DFT results

We ran LDA on the (100) surface of Cd3Hg2S4Se (I-4m2) (8.3 Å film) and found that its electron affinity is 4.77 eV.

When TbNiSb2 (P4/nmm) is calculated with HSE06, the density of states within about 0.2 eV of the Fermi level is 0.936 states/eV per atom, the spin polarisation near the Fermi level is -57.57 % and the largest spin moment on one atom is 5.991 μB.

We ran GW (G0W0@r2SCAN) on Ca4HfPtO8 (P2/m) and found that its theoretical band gap is 3.24 eV.

We ran PBEsol on Pd3NiCu2 (110) (P4/mmm) (8.3 Å thick film) and found that its mean distance to the nearest neighbour is 2.527 Å, its distance between the film's outermost nuclei is 6.199 Å and its shortest distance between two atoms is 2.500 Å.

We ran r2SCAN on Se at the O position (site 2 of 5) in X1-lutetium oxyorthosilicate (on 1 of 20 sublattice sites) and found that its substitution energy is 4.73 eV.

When Pt2Ga2Al (0001) (P-3m1) (10.3 Å thick film) is calculated with r2SCAN+SOC, the work function is 4.45 eV.

We ran r2SCAN+D3(BJ) on BaSrPdAl (11-20) (R3m) (6.6 Å thick film) and found that its work function is 2.60 eV.

We ran r2SCAN+rVV10 on Pb at the Tl position in KTlI2 (R-3m) (on 1 of 7 sublattice sites) and found that its net spin moment of the cell is 1 μB and its largest spin moment on one atom is 0.478 μB.

When Rh4Bi3PS4 (R3) is calculated with MACE-MPA-0+D3(BJ) (machine-learned potential), the shear modulus (Hill average) is 58.43 GPa, the Young's modulus (Hill average) is 153.6 GPa, the highest zone-centre vibration of the computed cell is 313.2 cm⁻¹, the energy of mixing from RhBiS and RhPS in the P213 structure is 58.07 meV/atom, the Poisson's ratio (Hill average) is 0.314 and the longitudinal speed of sound in a polycrystal is 4.885 km/s.

When a freestanding sheet of IrPt2S6 (C2/m) (2L) is calculated with HSE06+D3(BJ), the density of states within about 0.2 eV of the Fermi level is 0.267 states/eV per atom.

When V3Cu (Cmmm) is calculated with PBEsol, the bulk modulus is 189 GPa.

We ran PBEsol on Sb at the Si position in LiGaSi2O6 clinopyroxene (C2/c) (on 1 of 8 sublattice sites) and found that its substitution energy is 6.63 eV.

When AgCuAl2S4 (100) (I-42m) (10.6 Å thick film) is calculated with PBEsol, the electron affinity is 5.19 eV.

When CdAl4As4Se (R3m) is calculated with PBEsol, the formation energy is -0.45 eV/atom.

When a neutral Pt monovacancy in Hf6PtSn (Pm-3) (32-site supercell) is calculated with SCAN+rVV10, the density of states within about 0.4 eV of the Fermi level is 0.910 states/eV per atom.

When CaIrCoSi2 (I-4m2) is calculated with r2SCAN, the elastic constant C33 is 204.2 GPa, the elastic constant C44 is 90.17 GPa, the Poisson's ratio (Hill average) is 0.222, the longitudinal speed of sound in a polycrystal is 5.941 km/s, the transverse speed of sound in a polycrystal is 3.550 km/s and the elastic Debye temperature is 466.1 K.